Relaxed structures from a DFT study of Rh on Si's site at the 90° Shockley partial in Si (Fd-3m)

They can include metastable forms and reference structures, such as a clean host or a free molecule. Learned potentials proposed many of the starting structures, and made any amorphous part.

The defect in the dipole's cell (RhSi575, net moment 1 μB), relaxed in r2SCAN:
576
Lattice="18.8433 -18.9121 -0.0004 21.0148 18.9121 -0.0003 0 0 15.3992" pbc="T T T"
Si 16.453 -12.987 0.043
Si 23.083 -12.986 0.045
Si 18.67 -12.199 0.038
Si 25.255 -12.149 0.04
Si 11.933 -9.84 0.029
Si 18.641 -9.838 -0.001
Si 7.473 -6.655 0.049
Si 9.704 -5.785 0.045
Si 31.814 -2.909 0.038
Si 30.742 3.409 0.049
Si 30.728 5.814 0.035
Si 32.955 6.676 0.041
Si 26.259 9.046 0.004
Si 28.494 9.858 0.031
Si 15.162 12.17 0.028
Si 21.751 12.209 0.034
Si 17.336 12.999 0.033
Si 23.967 12.995 0.045
Si 21.003 -16.149 0.096
Si 16.549 -15.348 0.081
Si 9.694 -3.369 0.067
Si 5.062 -2.748 0.105
Si 35.35 2.759 0.089
Si 8.644 2.899 0.128
Si 4.337 3.572 0.1
Si 17.235 15.352 0.077
Si 23.866 15.357 0.086
Si 19.411 16.162 0.089
Si 31.376 -0.634 0.202
Si 37.919 -0.394 0.178
Si 2.47 0.404 0.184
Si 35.649 0.398 0.224
Si 4.73 -0.392 0.256
Si 9.086 0.62 0.532
Si 11.358 0.63 1.424
Si 15.75 -0.393 1.694
Si 24.711 0.382 1.709
Si 13.15 -3.47 1.824
Si 19.905 -3.54 1.833
Si 26.545 -3.485 1.844
Si 15.452 -2.739 1.822
Si 22.142 -2.736 1.828
Si 28.727 -2.57 1.844
Si 22.437 -0.389 1.76
Rh 29.548 -0.373 1.787
Si 18.015 0.394 1.759
Si 18.29 2.744 1.819
Si 24.99 2.731 1.832
Si 11.774 2.912 1.785
Si 20.528 3.547 1.834
Si 27.294 3.456 1.845
Si 13.989 3.599 1.804
Si 14.051 5.938 1.844
Si 15.291 -9.839 1.927
Si 21.96 -9.827 1.921
Si 28.516 -9.793 1.87
Si 17.524 -9.055 1.917
Si 24.159 -9.006 1.913
Si 30.72 -6.775 1.865
Si 17.56 -6.69 1.877
Si 24.2 -6.651 1.879
Si 13.085 -5.851 1.879
Si 19.793 -5.9 1.871
Si 26.413 -5.849 1.863
Si 27.347 5.842 1.891
Si 20.633 5.906 1.87
Si 16.258 6.703 1.866
Si 22.867 6.695 1.881
Si 9.683 6.802 1.863
Si 16.278 9.047 1.904
Si 22.899 9.059 1.918
Si 11.896 9.818 1.868
Si 25.132 9.841 1.931
Si 18.475 9.853 1.915
Si 17.689 -16.139 2.013
Si 19.888 -15.345 2.012
Si 13.081 -13.019 1.973
Si 19.788 -12.986 1.968
Si 15.311 -12.212 1.961
Si 21.988 -12.186 1.963
Si 10.813 -9.023 1.955
Si 10.827 -6.618 1.958
Si 32.897 -5.97 1.952
Si 6.316 -5.886 1.98
Si 32.827 -3.637 2.012
Si 6.241 -3.513 2.017
Si 34.963 -2.766 2.005
Si 8.463 -2.647 2.028
Si 31.931 2.67 2.002
Si 5.435 2.77 2.035
Si 34.167 3.517 2.002
Si 7.564 3.662 2.041
Si 7.505 5.994 1.97
Si 29.597 6.629 1.953
Si 29.609 9.034 1.956
Si 18.436 12.209 1.953
Si 25.106 12.214 1.965
Si 20.635 13.001 1.963
Si 20.527 15.357 2.005
Si 22.725 16.151 2.017
Si 1.397 -0.401 2.101
Si 34.485 -0.44 2.118
Si 38.999 0.411 2.09
Si 32.124 0.303 2.242
Si 5.798 0.422 2.205
Si 8.081 -0.31 2.391
Si 12.376 -0.302 3.419
Si 27.964 0.197 3.471
Si 14.672 0.408 3.594
Si 29.621 -3.705 3.729
Si 25.409 -2.748 3.742
Si 12.026 -2.644 3.741
Si 19.094 -0.4 3.69
Si 25.691 -0.408 3.66
Si 21.354 0.404 3.694
Si 14.998 2.752 3.721
Si 17.223 3.538 3.747
Si 10.772 3.761 3.736
Si 18.635 -9.844 3.846
Si 25.225 -9.818 3.841
Si 20.85 -9.05 3.839
Si 14.166 -9.049 3.847
Si 27.421 -9.041 3.796
Si 14.197 -6.666 3.808
Si 20.882 -6.693 3.801
Si 27.423 -6.72 3.783
Si 29.63 -6.02 3.771
Si 16.452 -5.901 3.797
Si 23.095 -5.89 3.795
Si 16.554 -3.537 3.753
Si 23.196 -3.539 3.759
Si 18.818 -2.751 3.754
Si 28.384 2.578 3.754
Si 21.616 2.756 3.755
Si 23.88 3.538 3.758
Si 17.325 5.895 3.786
Si 23.976 5.902 3.801
Si 10.777 6.066 3.775
Si 12.996 6.745 3.774
Si 19.54 6.697 3.798
Si 26.23 6.666 3.815
Si 12.996 9.067 3.793
Si 19.57 9.056 3.834
Si 15.194 9.84 3.83
Si 21.786 9.848 3.846
Si 21.002 -16.151 3.945
Si 16.54 -15.355 3.928
Si 16.447 -12.993 3.891
Si 23.081 -12.989 3.894
Si 18.664 -12.205 3.886
Si 25.253 -12.153 3.887
Si 11.926 -9.851 3.878
Si 7.474 -6.655 3.899
Si 9.704 -5.786 3.895
Si 9.695 -3.369 3.916
Si 35.339 2.754 3.934
Si 30.698 3.37 3.903
Si 4.336 3.57 3.948
Si 30.707 5.79 3.888
Si 32.939 6.66 3.893
Si 26.257 9.049 3.852
Si 28.494 9.857 3.88
Si 15.157 12.176 3.87
Si 21.751 12.209 3.883
Si 17.331 13.005 3.88
Si 23.967 12.995 3.894
Si 17.225 15.359 3.928
Si 23.866 15.356 3.934
Si 19.405 16.163 3.93
Si 31.754 -2.877 3.961
Si 5.063 -2.748 3.954
Si 37.885 -0.398 3.992
Si 2.47 0.402 4.031
Si 35.593 0.388 4.028
Si 8.646 2.899 3.978
Si 4.73 -0.393 4.105
Si 31.16 -0.624 4.272
Si 9.09 0.62 4.382
Si 11.362 0.63 5.275
Si 28.947 -0.626 5.373
Si 15.75 -0.393 5.545
Si 22.399 -0.387 5.634
Si 18.016 0.393 5.61
Si 24.648 0.407 5.599
Si 11.776 2.912 5.635
Si 28.518 -9.792 5.718
Si 30.728 -6.769 5.707
Si 17.559 -6.691 5.727
Si 24.157 -6.699 5.726
Si 13.084 -5.852 5.728
Si 19.792 -5.9 5.722
Si 26.36 -5.93 5.706
Si 26.415 -3.595 5.674
Si 13.15 -3.471 5.674
Si 19.901 -3.541 5.686
Si 28.629 -2.918 5.667
Si 15.452 -2.739 5.672
Si 22.136 -2.737 5.682
Si 18.29 2.743 5.669
Si 24.967 2.748 5.69
Si 20.527 3.546 5.683
Si 27.271 3.459 5.685
Si 13.991 3.598 5.655
Si 27.339 5.846 5.735
Si 14.052 5.937 5.694
Si 20.633 5.906 5.719
Si 16.259 6.703 5.714
Si 22.867 6.694 5.73
Si 9.684 6.803 5.712
Si 16.278 9.048 5.75
Si 11.898 9.824 5.712
Si 13.085 -13.017 5.822
Si 19.779 -12.996 5.817
Si 15.312 -12.21 5.81
Si 21.978 -12.201 5.812
Si 15.292 -9.838 5.776
Si 21.942 -9.847 5.77
Si 17.524 -9.055 5.767
Si 10.812 -9.025 5.805
Si 24.138 -9.041 5.762
Si 10.826 -6.619 5.808
Si 32.909 -5.973 5.801
Si 6.317 -5.887 5.828
Si 7.506 5.995 5.818
Si 29.592 6.626 5.805
Si 29.608 9.032 5.806
Si 22.899 9.058 5.766
Si 25.131 9.842 5.78
Si 18.475 9.853 5.762
Si 18.435 12.209 5.799
Si 25.106 12.214 5.814
Si 20.634 13.002 5.811
Si 17.682 -16.144 5.858
Si 19.882 -15.352 5.86
Si 32.847 -3.641 5.865
Si 6.243 -3.514 5.865
Si 34.975 -2.754 5.863
Si 8.464 -2.647 5.877
Si 1.381 -0.404 5.937
Si 38.973 0.404 5.918
Si 31.939 2.667 5.853
Si 5.436 2.77 5.883
Si 34.165 3.522 5.85
Si 7.565 3.663 5.889
Si 20.524 15.359 5.85
Si 22.724 16.15 5.863
Si 34.558 -0.414 5.995
Si 32.259 0.317 6.121
Si 5.801 0.423 6.052
Si 8.083 -0.31 6.239
Si 12.379 -0.301 7.272
Si 28.016 0.314 7.372
Si 14.677 0.408 7.448
Si 25.733 -0.401 7.491
Si 27.419 -9.05 7.648
Si 27.42 -6.732 7.633
Si 29.64 -6.058 7.634
Si 16.453 -5.9 7.648
Si 23.096 -5.888 7.647
Si 29.644 -3.757 7.606
Si 16.554 -3.537 7.605
Si 23.199 -3.532 7.612
Si 18.816 -2.751 7.608
Si 25.42 -2.746 7.596
Si 12.027 -2.643 7.592
Si 19.082 -0.399 7.551
Si 21.334 0.409 7.564
Si 28.39 2.655 7.615
Si 14.999 2.753 7.574
Si 21.609 2.759 7.611
Si 17.225 3.536 7.598
Si 23.87 3.548 7.62
Si 10.771 3.761 7.585
Si 17.326 5.893 7.635
Si 10.777 6.066 7.625
Si 12.995 6.747 7.622
Si 19.542 6.695 7.649
Si 12.997 9.068 7.64
Si 16.451 -12.989 7.74
Si 23.079 -12.992 7.743
Si 18.667 -12.202 7.736
Si 25.252 -12.159 7.738
Si 11.928 -9.847 7.728
Si 18.636 -9.841 7.697
Si 25.222 -9.826 7.691
Si 14.168 -9.046 7.697
Si 20.851 -9.049 7.69
Si 7.473 -6.655 7.749
Si 14.198 -6.665 7.658
Si 20.883 -6.69 7.653
Si 9.705 -5.785 7.745
Si 30.715 5.797 7.741
Si 23.971 5.909 7.655
Si 26.227 6.668 7.665
Si 32.945 6.666 7.743
Si 19.571 9.054 7.683
Si 26.256 9.051 7.701
Si 15.196 9.835 7.678
Si 21.787 9.845 7.696
Si 28.493 9.858 7.73
Si 15.164 12.169 7.718
Si 21.752 12.207 7.73
Si 17.337 13.002 7.73
Si 23.968 12.993 7.744
Si 21.001 -16.152 7.792
Si 16.546 -15.349 7.777
Si 9.695 -3.369 7.766
Si 31.769 -2.886 7.803
Si 5.063 -2.748 7.8
Si 35.348 2.76 7.785
Si 8.645 2.899 7.827
Si 30.721 3.381 7.756
Si 4.335 3.567 7.797
Si 17.238 15.356 7.776
Si 23.867 15.355 7.781
Si 19.414 16.162 7.783
Si 4.727 -0.393 7.946
Si 37.918 -0.395 7.856
Si 2.466 0.401 7.868
Si 35.651 0.4 7.898
Si 31.307 -0.607 8.158
Si 9.087 0.62 8.232
Si 11.358 0.631 9.124
Si 29.075 -0.623 9.189
Si 15.753 -0.393 9.402
Si 24.682 0.404 9.443
Si 26.435 -3.587 9.526
Si 13.151 -3.47 9.525
Si 19.904 -3.54 9.538
Si 28.65 -2.904 9.509
Si 15.454 -2.738 9.525
Si 22.14 -2.735 9.535
Si 22.421 -0.386 9.482
Si 18.02 0.394 9.475
Si 18.291 2.744 9.524
Si 24.977 2.75 9.538
Si 11.774 2.913 9.485
Si 20.529 3.546 9.542
Si 27.274 3.486 9.547
Si 13.988 3.603 9.505
Si 14.048 5.944 9.546
Si 15.294 -9.835 9.626
Si 21.946 -9.843 9.62
Si 28.518 -9.797 9.57
Si 17.526 -9.052 9.617
Si 24.142 -9.037 9.612
Si 30.736 -6.789 9.568
Si 17.561 -6.689 9.578
Si 24.165 -6.693 9.575
Si 32.916 -5.985 9.649
Si 13.086 -5.851 9.579
Si 19.794 -5.899 9.574
Si 26.37 -5.925 9.555
Si 20.634 5.906 9.573
Si 27.339 5.863 9.591
Si 16.259 6.7 9.562
Si 22.868 6.695 9.588
Si 9.683 6.799 9.563
Si 16.281 9.042 9.597
Si 22.899 9.059 9.62
Si 11.902 9.809 9.57
Si 25.133 9.836 9.635
Si 18.477 9.85 9.611
Si 18.44 12.205 9.648
Si 17.691 -16.14 9.708
Si 19.888 -15.348 9.709
Si 13.091 -13.012 9.672
Si 19.784 -12.992 9.666
Si 15.317 -12.206 9.66
Si 21.982 -12.197 9.662
Si 10.814 -9.021 9.655
Si 10.828 -6.617 9.658
Si 6.315 -5.886 9.678
Si 32.861 -3.654 9.707
Si 6.24 -3.513 9.715
Si 34.988 -2.759 9.71
Si 8.462 -2.647 9.727
Si 31.958 2.662 9.708
Si 5.432 2.769 9.733
Si 34.178 3.528 9.701
Si 7.562 3.66 9.74
Si 7.504 5.992 9.669
Si 29.596 6.633 9.655
Si 29.61 9.037 9.656
Si 25.106 12.211 9.666
Si 20.638 12.999 9.66
Si 20.535 15.356 9.699
Si 22.731 16.15 9.712
Si 1.405 -0.402 9.788
Si 39.014 0.411 9.768
Si 34.615 -0.411 9.857
Si 5.792 0.42 9.901
Si 32.335 0.317 10.011
Si 8.077 -0.309 10.088
Si 12.373 -0.301 11.12
Si 28.081 0.314 11.195
Si 25.786 -0.395 11.335
Si 14.668 0.409 11.295
Si 25.438 -2.737 11.447
Si 12.024 -2.643 11.441
Si 19.11 -0.399 11.408
Si 21.38 0.403 11.43
Si 14.997 2.754 11.421
Si 17.221 3.54 11.449
Si 10.77 3.762 11.436
Si 18.641 -9.837 11.547
Si 25.225 -9.823 11.542
Si 14.171 -9.043 11.547
Si 20.856 -9.044 11.54
Si 27.421 -9.047 11.498
Si 14.201 -6.662 11.509
Si 20.889 -6.686 11.503
Si 27.426 -6.727 11.484
Si 29.644 -6.048 11.484
Si 16.457 -5.897 11.499
Si 23.104 -5.882 11.496
Si 29.658 -3.745 11.456
Si 16.559 -3.534 11.456
Si 23.214 -3.525 11.462
Si 18.824 -2.748 11.462
Si 28.408 2.656 11.46
Si 21.623 2.756 11.465
Si 23.887 3.536 11.478
Si 17.323 5.897 11.487
Si 23.978 5.901 11.51
Si 10.776 6.067 11.478
Si 19.539 6.698 11.5
Si 26.235 6.657 11.532
Si 12.993 6.751 11.479
Si 12.994 9.074 11.504
Si 19.57 9.057 11.534
Si 15.2 9.825 11.526
Si 21.786 9.848 11.548
Si 21 -16.151 11.645
Si 16.558 -15.342 11.627
Si 16.458 -12.983 11.59
Si 23.08 -12.991 11.594
Si 18.673 -12.197 11.586
Si 25.253 -12.157 11.588
Si 11.932 -9.842 11.578
Si 7.472 -6.654 11.598
Si 9.704 -5.785 11.595
Si 9.693 -3.368 11.616
Si 31.792 -2.895 11.642
Si 35.363 2.766 11.633
Si 30.733 3.391 11.6
Si 4.335 3.568 11.648
Si 30.722 5.804 11.588
Si 32.952 6.672 11.592
Si 26.259 9.044 11.56
Si 28.493 9.859 11.581
Si 15.174 12.153 11.562
Si 21.751 12.21 11.584
Si 17.343 12.996 11.578
Si 23.967 12.995 11.595
Si 17.251 15.348 11.62
Si 23.866 15.356 11.635
Si 19.425 16.159 11.63
Si 5.062 -2.748 11.654
Si 37.963 -0.393 11.7
Si 2.465 0.402 11.73
Si 35.722 0.412 11.735
Si 8.644 2.9 11.678
Si 4.726 -0.392 11.804
Si 31.345 -0.615 12.001
Si 9.084 0.621 12.081
Si 11.356 0.63 12.974
Si 29.124 -0.595 13.058
Si 15.748 -0.392 13.244
Si 22.488 -0.388 13.35
Si 18.012 0.396 13.312
Si 24.789 0.383 13.332
Si 11.773 2.912 13.335
Si 28.517 -9.787 13.424
Si 30.724 -6.751 13.438
Si 17.567 -6.684 13.429
Si 24.172 -6.686 13.426
Si 13.085 -5.851 13.428
Si 19.803 -5.894 13.425
Si 26.377 -5.912 13.405
Si 26.453 -3.574 13.38
Si 13.149 -3.47 13.374
Si 19.918 -3.535 13.39
Si 28.669 -2.878 13.359
Si 15.451 -2.738 13.372
Si 22.161 -2.731 13.39
Si 18.29 2.745 13.37
Si 25.002 2.734 13.398
Si 27.306 3.433 13.421
Si 20.528 3.548 13.388
Si 13.988 3.599 13.355
Si 14.05 5.938 13.395
Si 20.633 5.907 13.421
Si 16.257 6.704 13.416
Si 22.868 6.695 13.435
Si 9.684 6.807 13.415
Si 11.894 9.837 13.43
Si 13.1 -13.002 13.521
Si 19.784 -12.991 13.518
Si 15.325 -12.199 13.51
Si 21.982 -12.195 13.513
Si 15.3 -9.829 13.476
Si 21.949 -9.84 13.47
Si 10.814 -9.021 13.505
Si 17.531 -9.047 13.468
Si 24.145 -9.031 13.462
Si 10.826 -6.617 13.507
Si 32.926 -6.006 13.489
Si 6.316 -5.886 13.529
Si 32.885 -3.688 13.531
Si 35 -2.766 13.548
Si 34.191 3.54 13.548
Si 27.355 5.83 13.455
Si 7.505 5.997 13.521
Si 29.599 6.634 13.504
Si 16.278 9.048 13.454
Si 29.609 9.037 13.505
Si 22.899 9.059 13.469
Si 25.131 9.841 13.483
Si 18.476 9.852 13.464
Si 18.438 12.206 13.502
Si 25.105 12.214 13.515
Si 20.635 13.002 13.514
Si 17.689 -16.141 13.563
Si 19.887 -15.348 13.562
Si 6.241 -3.513 13.566
Si 8.462 -2.647 13.577
Si 38.997 0.408 13.642
Si 31.974 2.685 13.55
Si 5.434 2.771 13.584
Si 7.564 3.664 13.591
Si 20.528 15.359 13.556
Si 22.726 16.151 13.568
Si 1.396 -0.401 13.653
Si 34.683 -0.412 13.67
Si 5.796 0.423 13.754
Si 32.444 0.357 13.781
Si 8.079 -0.309 13.94
Si 12.374 -0.302 14.969
Si 14.67 0.408 15.144
Si 19.094 -0.399 15.24
Si 25.939 -0.423 15.231
Si 21.354 0.405 15.248
Si 27.428 -6.704 15.34
Si 16.455 -5.898 15.347
Si 23.112 -5.878 15.349
Si 16.556 -3.535 15.302
Si 23.231 -3.525 15.316
Si 18.819 -2.749 15.304
Si 25.461 -2.737 15.313
Si 12.024 -2.644 15.291
Si 28.362 0.183 15.255
Si 14.998 2.752 15.271
Si 21.619 2.756 15.307
Si 17.222 3.539 15.297
Si 23.884 3.538 15.317
Si 10.771 3.761 15.285
Si 17.324 5.896 15.336
Si 10.777 6.066 15.326
Si 12.995 6.746 15.324
Si 19.539 6.698 15.349
Si 12.996 9.068 15.346
Si 25.229 -9.812 15.393
Si 14.171 -9.042 15.397
Si 20.857 -9.043 15.391
Si 27.424 -9.029 15.351
Si 14.2 -6.661 15.357
Si 20.895 -6.685 15.354
Si 29.628 -5.978 15.355
Si 29.632 -3.65 15.357
Si 28.461 2.6 15.352
Si 23.977 5.902 15.354
Si 26.233 6.661 15.371
Si 19.57 9.057 15.385
Si 15.195 9.837 15.384
Si 21.786 9.848 15.397
